Simulation summary

Calculations on In₂IrBa₃ (C2/c) with r2SCAN meta-GGA yield a mean Bader basin volume (Ba) of 33.9 Å³, a mean Bader basin volume (Ir) of 39.3 Å³ and a mean Bader basin volume (In) of 42.5 Å³.

Calculations on ScNi6Ge6 (Immm) with r2SCAN meta-GGA yield a mean Bader basin volume (Sc) of 10.7 Å³, a mean Bader basin volume (Ni) of 11.5 Å³ and a mean Bader basin volume (Ge) of 15.4 Å³.

Calculations on Sc₄Y₃ (Immm) with r2SCAN meta-GGA yield a mean Bader basin volume (Y) of 26.7 Å³ and a mean Bader basin volume (Sc) of 30.1 Å³.

Calculations on Zn₂Pt₉Ni (P4/mmm) with r2SCAN meta-GGA yield a mean Bader basin volume (Ni) of 9.9 Å³, a mean Bader basin volume (Pt) of 16.2 Å³ and a mean Bader basin volume (Zn) of 9.7 Å³.

With r2SCAN meta-GGA, we obtain for Pd₄Sc (Imma) a mean Bader basin volume (Sc) of 10.1 Å³ and a mean Bader basin volume (Pd) of 17.2 Å³.

Calculations on MoCrP (P-62m) with r2SCAN meta-GGA yield a mean Bader basin volume (Mo) of 14.1 Å³, a mean Bader basin volume (Cr) of 9.7 Å³ and a mean Bader basin volume (P) of 15.2 Å³.

Calculations on RbKFe4S6 (Amm2) with r2SCAN meta-GGA yield a mean Bader basin volume (Rb) of 27.9 Å³, a mean Bader basin volume (K) of 23.1 Å³, a mean Bader basin volume (Fe) of 11.7 Å³ and a mean Bader basin volume (S) of 31.0 Å³.

Calculations on Rh₅FeTi₄ (P4/mmm) with r2SCAN meta-GGA yield a mean Bader basin volume (Ti) of 9.4 Å³, a mean Bader basin volume (Fe) of 11.1 Å³ and a mean Bader basin volume (Rh) of 19.2 Å³.

Calculations on β-magnesium molybdate (C2/m) with r2SCAN meta-GGA yield a mean Bader basin volume (Mg) of 4.7 Å³, a mean Bader basin volume (Mo) of 10.8 Å³ and a mean Bader basin volume (O) of 16.1 Å³.

With r2SCAN meta-GGA, we obtain for layered lithium niobite a mean Bader basin volume (Li) of 2.9 Å³, a mean Bader basin volume (Nb) of 11.2 Å³ and a mean Bader basin volume (O) of 12.0 Å³.

Calculations on AlCuSm (P6̄2m) with r2SCAN meta-GGA yield a mean Bader basin volume (Sm) of 19.4 Å³, a mean Bader basin volume (Cu) of 22.5 Å³ and a mean Bader basin volume (Al) of 17.5 Å³.

With r2SCAN meta-GGA, we obtain for zinc metastannate (R3̄c) a mean Bader basin volume (Zn) of 10.3 Å³, a mean Bader basin volume (Sn) of 9.6 Å³ and a mean Bader basin volume (O) of 12.4 Å³.

With r²SCAN+rVV10, we obtain for IrRuTe₆ (P1̄) a mean Bader basin volume (Ru) of 17.5 Å³, a mean Bader basin volume (Ir) of 20.5 Å³ and a mean Bader basin volume (Te) of 27.1 Å³.

Calculations on AuRb₅O₂Se (P4/mmm) with r²SCAN+rVV10 yield a mean Bader basin volume (Rb) of 28.4 Å³, a mean Bader basin volume (Au) of 39.0 Å³, a mean Bader basin volume (O) of 15.8 Å³ and a mean Bader basin volume (Se) of 52.4 Å³.

Calculations on Ni₃MgLa₂Sb₄ (P4̄m2) with r2SCAN meta-GGA yield a mean Bader basin volume (La) of 23.1 Å³, a mean Bader basin volume (Mg) of 6.3 Å³, a mean Bader basin volume (Ni) of 16.3 Å³ and a mean Bader basin volume (Sb) of 28.7 Å³.

With r²SCAN+rVV10, we obtain for PtTa₂Te₇ (C2/m) a mean Bader basin volume (Pt) of 20.3 Å³, a mean Bader basin volume (Ta) of 15.0 Å³ and a mean Bader basin volume (Te) of 32.4 Å³.